DFT results

1. MnP-type NiSi [Pnma]: r2SCAN+rVV10 near-Fermi-level density of states (DOS, window half-width ≈ 0.2 eV) 0.251 states/eV per atom
2. La2PtAuAl6 [Cm], at 4 GPa: DFT-PBEsol (remark: doubtful) near-Fermi-level density of states (DOS, window half-width ≈ 0.2 eV) 0.363 states/eV per atom
3. Y3TlP4 [Pm-3m]: DFT-PBEsol near-Fermi-level density of states (DOS, window half-width ≈ 0.2 eV) 0.247 states/eV per atom
4. CuO [Cmce], -2.4% biaxial strain in the (001) plane: rev-vdW-DF2 near-Fermi-level density of states (DOS, window half-width ≈ 0.2 eV) 0.813 states/eV per atom, E(ε) − E(0) 7.490 meV per atom, average in-plane stress (tensile positive) -4.647 GPa
5. CoAg$_{2}$Al [P3m1, no. 156], uniaxial strain ∥ [11-20]: +1.5%: DFT (r2SCAN) near-Fermi-level density of states (DOS, window half-width ≈ 0.2 eV) 0.392 states/eV per atom, average v$_{F}$ 5.835 10⁵ m/s, spin polarization ratio near the Fermi energy -14.16 %, max. atomic spin moment m$_{s}$ 1.561 μB
6. ordered Sn$_{0.125}$Ge$_{0.875}$ [Amm2, no. 38], uniaxial strain ∥ [100]: +1%: DFT-PBEsol near-Fermi-level density of states (DOS, window half-width ≈ 0.2 eV) 0.048 states/eV per atom, E(ε) − E(0) 0.624 meV per atom, uniaxial stress (tension positive) 0.940 GPa
7. CaCu5-type YCu5 [P6/mmm]: DFT-PBE near-Fermi-level density of states (DOS, window half-width ≈ 0.2 eV) 0.553 states/eV per atom
8. Au2SrSnO4 [P-3m1]: DFT-PBE (remark: doubtful: the average over energy may be far from the value at the Fermi level itself, and can even change the other way) near-Fermi-level density of states (DOS, window half-width ≈ 0.2 eV) 0.691 states/eV per atom
9. Hf2TiVN4 [Cmmm]: RPBE near-Fermi-level density of states (DOS, window half-width ≈ 0.2 eV) 0.397 states/eV per atom, spin polarization ratio near the Fermi energy -6.27 %, max. atomic spin moment m$_{s}$ 1.383 μB
10. CsLaNi$_{4}$As$_{4}$ [C2/m, no. 12]: DFT-PBE near-Fermi-level density of states (DOS, window half-width ≈ 0.2 eV) 0.724 states/eV per atom
11. CoTi$_{2}$Al [R3m, no. 160]: DFT (LDA) near-Fermi-level density of states (DOS, window half-width ≈ 0.2 eV) 1.029 states/eV per atom, average v$_{F}$ 1.873 10⁵ m/s, max. atomic spin moment m$_{s}$ 0.068 μB
12. HfZr$_{3}$CN$_{3}$ [P3m1, no. 156], +1.5% shear deformation between [1-100] and [0001]: SCAN near-Fermi-level density of states (DOS, window half-width ≈ 0.2 eV) 0.254 states/eV per atom
13. SrTiNi$_{2}$Zn [Amm2, no. 38], -2% biaxial strain parallel to (001): DFT-PBEsol near-Fermi-level density of states (DOS, window half-width ≈ 0.2 eV) 0.773 states/eV per atom, E(ε) − E(0) 2.929 meV per atom, average in-plane stress (tensile positive) -1.268 GPa
14. Ni3Cu3Sn2 [R3m], at 3 GPa: DFT (r2SCAN) near-Fermi-level density of states (DOS, window half-width ≈ 0.2 eV) 0.425 states/eV per atom
15. Hg$_{2}$BiCl [R3m, no. 160]: revPBE near-Fermi-level density of states (DOS, window half-width ≈ 0.2 eV) 0.196 states/eV per atom, average v$_{F}$ 3.308 10⁵ m/s
16. PtPb$_{2}$ [I4/mcm, no. 140]: DFT-PBE near-Fermi-level density of states (DOS, window half-width ≈ 0.2 eV) 0.536 states/eV per atom